DFT results

formula, symmetry, system, functional, remark, result
zinc-blende CdTe, F-43m, "Na on Cd's site next to interstitial H, charge 0, C3v symmetry, local vibrational mode: the highest of 4, mainly a stretch of Te-H", r2SCAN meta-GGA, -, share of the mode's kinetic energy (on the defect's H) 0.99; angle of the motion from a ⟨111⟩ direction (for the defect's H) 0 degrees
4H-SiC, -, "As-P pair (AsSi–PSi), 4H polytype, charge 0, Cs symmetry, local vibrational mode: the 2nd highest of 2, mostly of atoms other than the defect's P, in a phonon gap", r2SCAN meta-GGA, the structure may be metastable in r2SCAN, share of the mode's kinetic energy (on a C 1.93 Å from the defect's P) 0.65; share of the mode's kinetic energy (on a nearby Si) 0.06
c-In2O3, -, "N-Si pair (NO–SiIn), charge +4, C1 symmetry, local vibrational mode: the 2nd highest of 6 found about its light atoms, mainly a stretch of O-Si", r2SCAN meta-GGA, "the defect has a further local mode, which wasn't calculated", share of the mode's kinetic energy (on an O 1.61 Å from the defect's Si) 0.44; share of the mode's kinetic energy (on the defect's Si) 0.41; share of the mode's kinetic energy (on an O 1.64 Å from the defect's Si) 0.08; share of the mode's kinetic energy (on the defect's N) 0.04; angle of the motion from a ⟨110⟩ direction (for the defect's Si) 17 degrees
zinc-blende InP, F-43m, "Cd on In's site next to P on In's site, charge +1, Cs symmetry, local vibrational mode: the 7th highest of 9 found about its light atoms, in a phonon gap", r2SCAN meta-GGA, further local modes may be missing, "share of the mode's kinetic energy (on the defect's P) 0.22; share of the mode's kinetic energy (on a P 2.27 Å from the defect's P, the highest in share of 3 such) 0.15; share of the mode's kinetic energy (on a P 2.27 Å from the defect's P, the 2nd highest in share of 3 such) 0.11; share of the mode's kinetic energy (on a P 2.23 Å from the defect's P) 0.10; share of the mode's kinetic energy (on a P 2.27 Å from the defect's P, the 3rd highest in share of 3 such) 0.08; angle of the motion from a ⟨100⟩ direction (for the defect's P) 9 degrees"
zinc-blende ZnSe, F-43m, "vacancy of Se next to interstitial H, charge -1, C2v symmetry, local vibrational mode: the 2nd highest of 3, a bend or wag of H across its bonds to Zn and Zn", r2SCAN meta-GGA, the cell may be too small, share of the mode's kinetic energy (on the defect's H) 0.99; angle of the motion from a ⟨100⟩ direction (for the defect's H) 0 degrees
orthorhombic HfO2, No. 29, "N-Sr pair (NO–SrHf), charge +2, at a 3-fold site of O, C1 symmetry, local vibrational mode: the 2nd highest of 2, an asymmetric O-N-O stretch", r2SCAN meta-GGA, -, share of the mode's kinetic energy (on the defect's N) 0.57; share of the mode's kinetic energy (on an O 1.37 Å from the defect's N) 0.29; share of the mode's kinetic energy (on an O 1.35 Å from the defect's N) 0.12
hexagonal GaN, -, "B-N pair (B(Ga)–N(i)), charge +1, Cs symmetry, local vibrational mode: the 6th highest of 8, in a phonon gap", r2SCAN meta-GGA, -, share of the mode's kinetic energy (on an N 1.60 Å from the defect's B) 0.26; share of the mode's kinetic energy (on an N 1.61 Å from the defect's B) 0.24; share of the mode's kinetic energy (on the defect's B) 0.15; share of the mode's kinetic energy (on an N 1.65 Å from the defect's B) 0.13; share of the mode's kinetic energy (on the defect's N) 0.08
anatase TiO2, No. 141, "Al-N pair (AlTi–NO), charge +4, C1 symmetry, local vibrational mode: the 4th highest of 4, mostly of atoms other than the defect's N and Al", r2SCAN meta-GGA, the structure may be metastable in r2SCAN; may lie within the host's longitudinal optical band, share of the mode's kinetic energy (on an O 1.74 Å from the defect's Al) 0.45; share of the mode's kinetic energy (on the defect's Al) 0.08; share of the mode's kinetic energy (on a nearby O) 0.07; share of the mode's kinetic energy (on an O 1.82 Å from the defect's Al) 0.04